Calculated properties

Within optB88-vdW//rev-vdW-DF2, an adlayer of atomic N on Al/Cu-terminated θ-CuAl<sub>2</sub>(101) (1.41 nm² cell) (remark: not checked against measurements; the surface itself rearranges; lies above a mixture of thinner and denser layers in rev-vdW-DF2) is found to have an E<sub>f</sub> per adsorbate at 8.5 nm⁻² (average, referenced to N<sub>2</sub>(g)) of -1.16 eV. Within HSE06, C<sub>Si</sub>–Ti<sub>Si</sub> in β-N<sub>4</sub>Si<sub>3</sub> (charge +1, spin 1/2, about C1 symmetry, nucleus: Ti with 4 N at 1.85 to 1.97 Å, part of the defect, 3.33 Å from the atom with the most spin) (remark: not checked against measurements) is found to have a ⁴⁷Ti quadrupolar coupling constant of 40.7 MHz and an asymmetry parameter η of 0.52. Within r²SCAN, an O atom (bonded to 2 Ga and 1 Zn; 2.93 Å from the defect) at interstitial H (charge -1; as H on metal; nearest metals Zn at 1.7 Å, Ga at 1.7 Å, Zn at 2.5 Å, Ga at 2.9 Å and Ga at 3.1 Å) in gallium zinc oxide (amorphous, 5 Ga per 1 Zn) (remark: such values missed their lab check; a learned potential made the glass; usually not the lowest form at this charge) is found to have a ¹⁷O NMR quadrupolar coupling parameter C_Q of 5.25 MHz and an electric field gradient asymmetry parameter of 0.49. gaseous SBr (name: sulfur monobromide) was studied in binary-encounter-Bethe (BEB) theory on G0W0 levels//ωB97X-D3(BJ) (remark: not checked against measurements), where its electron-impact total ionization cross section (TICS) at 10 eV equals 0.0769 Å², its electron-impact total ionization cross section (TICS) at 12 eV equals 0.563 Å², its electron-impact total ionization cross section (TICS) at 15 eV equals 1.81 Å², its electron-impact total ionization cross section (TICS) at 20 eV equals 3.86 Å², its electron-impact total ionization cross section (TICS) at 30 eV equals 6.34 Å² and its electron-impact total ionization cross section (TICS) at 50 eV equals 7.96 Å². Within DD-PBE0 on HSE06 geometries, La<sub>Hf</sub>–Ta<sub>Hf</sub> in ordered Hf<sub>0.5</sub>Zr<sub>0.5</sub>O<sub>2</sub> (Pc) (polar orthorhombic phase, Hf and Zr in alternate (001) planes, charge +1, spin 1/2, about C1 symmetry, nucleus: O with 1 O at 2.08 Å, 1 Hf at 2.10 Å, 1 Zr at 2.10 Å and 1 La at 2.32 Å, with the most spin) (remark: a lower, rearranged state exists) is found to have an isotropic ¹⁷O HFCC of -54.6 MHz, a uniaxial hyperfine constant b of the oxygen-17 nucleus (A∥ = a + 2b) of -84.3 MHz, a ¹⁷O quadrupole coupling constant of -8.70 MHz and a Voronoi spin population of the atom of 0.513 electrons. An O atom (neighbours Ga at 1.82 Å (which has 4 O), Ga at 1.88 Å (4 O), Zn at 1.96 Å (3 O); 2.97 Å from the defect) at an O vacancy (charge 0; the missing O was bonded to 1 In and 2 Zn; nearest metals Zn at 1.8 Å, In at 1.8 Å, Zn at 1.8 Å, In at 3.4 Å and In at 3.4 Å) in amorphous 1:3:2 indium-gallium-zinc oxide (1 eV broadening, energy scale calibrated to ZnO's measured peak) was studied in LAK with a full core hole on r2SCAN geometries (remark: such values missed their lab check; a learned potential made the glass), where its O K-edge XANES onset energy at σ = 0.25 Mb equals 532.45 eV, its O K-edge XAS intensity-weighted average energy (IWAE, 528–548 eV) equals 538.65 eV, its energy position of peak 1 of 2 in the O K-edge X-ray absorption near-edge structure equals 533.9 eV and its position of the 2nd of 2 oxygen K-edge absorption peaks equals 536.9 eV. N<sub>O</sub>–H<sub>i</sub> in bixbyite In<sub>2</sub>O<sub>3</sub> (Ia-3) (net spin 1 μB at charge +1 and 0 μB at charge 0, in a metastable form at charge +1) was studied in HSE06 (remark: one charge is never the lowest (negative U); such barriers missed their lab check, and real ones can be far lower), where its classical electron capture barrier at charge +1 from the configuration coordinate diagram equals 0.14 eV and its E<sub>b</sub> (Marcus), electron capture, q = +1 equals 0.26 eV. A C atom (in C2F3O2; bonded to 3 F and C) of the adsorbed product of the step OH* + CF3COOH → O2CCF3* + H2O on (111) facet of Y<sub>2</sub>O<sub>3</sub> in the bixbyite structure, hydroxylated to 3.1 bridging OH per nm² (coverage 0.52 per nm²) was studied in HSE06 ΔSCF on r2SCAN+rVV10 geometries (remark: its lab check passed, but had no case like this; the product may have lower forms; less sure, as electrons probably drifted into a level that the hole pulls down), where its E<sub>B</sub>(C 1s) (adsorbate-free surface E<sub>vac</sub> = 0, calibrated to one experimental line) equals 297.46 eV. A Ga atom (bonded to 4 O; 3.55 Å from the defect) at an O vacancy (charge +2; the missing O was bonded to 3 Ga; nearest metals Ga at 2.2 Å, Ga at 2.6 Å, Ga at 2.9 Å, Ga at 3.1 Å and Ga at 3.1 Å) in indium gallium oxide (amorphous, 1 In per 5 Ga) was studied in r²SCAN (remark: such values missed their lab check; a learned potential made the glass), where its ⁷¹Ga quadrupolar coupling constant C_Q equals -22.3 MHz and its electric field gradient asymmetry parameter equals 0.72. gaseous NHBr (name: bromohydridonitrogen) was studied in binary-encounter-Bethe (BEB) theory on G0W0 levels//ωB97X-D3(BJ) (remark: not checked against measurements), where its electron-impact total ionization cross section (TICS) at 100 eV equals 6.09 Å², its electron-impact total ionization cross section (TICS) at 200 eV equals 4.75 Å², its electron-impact total ionization cross section (TICS) at 500 eV equals 2.74 Å² and its electron-impact total ionization cross section (TICS) at 1000 eV equals 1.65 Å². Within PBEsol ΔSCF on r2SCAN geometries, Cl<sub>O</sub>–La<sub>Zr</sub> in m-O<sub>2</sub>Zr (charge +2, on the O site with 3 Zr at 2.05 to 2.16 Å, atom: Cl with 2 O at 1.81 to 2.05 Å, 3 Zr at 2.51 to 3.23 Å and 1 La at 2.85 Å, part of the defect) (remark: such values missed their lab check, which had only other elements) is found to have a ΔE<sub>B</sub>(Cl 2p) relative to Cl_O (q = +1) of 1.92 eV. the reaction CH3CH(CH2)OH* → CH3C(CH2)OH* + H* on W(110) was studied in optB88-vdW//rev-vdW-DF2 (remark: not checked against measurements), where its reaction energy for separately adsorbed reactants and products equals -0.56 eV. Within r²SCAN, an In atom (bonded to 5 O; to 6 O without the defect; 2.35 Å from the defect) at an O vacancy holding one H (charge +1; as H on metal; the missing O was bonded to 3 In; nearest metals In at 2.0 Å, In at 2.3 Å, In at 2.3 Å, Zn at 3.0 Å and In at 3.4 Å) in indium zinc oxide (amorphous, 5 In per 1 Zn) (remark: not checked against measurements; a learned potential made the glass; without the cell's charged background, about 0.2 eV higher per unit of positive charge; with the core hole its sign may differ) is found to have an In 1s BE shift (initial state only) vs. mean In BE of the defect-free film of 0.11 eV and an initial-state In 1s core-level shift (CLS) from the same atom's binding energy in the pristine structure of 0.66 eV. Within rev-vdW-DF2, the reaction Mo((CH<sub>3</sub>)<sub>3</sub>CN)2(N(CH<sub>3</sub>)<sub>2</sub>)2* → Mo((CH<sub>3</sub>)<sub>3</sub>CN)2(N(CH<sub>3</sub>)<sub>2</sub>)* + N(CH<sub>3</sub>)<sub>2</sub>* on Mo(321) precovered with 5.4 CH<sub>3</sub> per nm² (1.67 nm² cell) (remark: the barrier may be far too high, as the path may not begin at the reactant's lowest pose; the saddle has no imaginary mode on a rigid slab; the layer rearranges into a higher form than its reference, and a lower one may exist; the search may have missed a lower arrangement of the layer) is found to have a molybdenum-nitrogen distance in the activated complex (bond being broken) of 3.61 Å, a net adsorbate charge at the transition state from Bader analysis of -1.99 e and a ZPVE correction to the forward barrier height of -0.03 eV. As<sub>i</sub> in c-BN (in the lowest form on its migration path) was studied in r²SCAN (remark: a rival form or path lies close; not checked against measurements), where its lowest of the three principal elastic dipole components, charge -1, Fermi level pinned to the VBM (positive = lattice dilation) equals 46.1 eV, its middle principal elastic dipole moment at charge -1, Fermi level at VBM (sign convention: positive expands the crystal) equals 51.5 eV and its maximum principal elastic dipole, charge -1, E<sub>F</sub> − E<sub>VBM</sub> = 0 (positive for expansion) equals 82.5 eV. Within ωB97X-D3(BJ), the reactant complex of the gas-phase ligand exchange W((CH3)3CN)2(N(CH3)2)2 + SiH2Cl2 → W((CH3)3CN)2(N(CH3)2)Cl + SiH2ClN(CH3)2 (singlet) is found to have an entropy relative to the separated reactants at 298 K and 1 bar of -208.7 J/(mol K) and a Hirshfeld charge of the first reactant fragment of 0.24 e.